crystal; symmetry; theory; remark; top zone-centre optical mode [cm-1]
PNSe; P32; PBEsol; without LO-TO splitting; 1147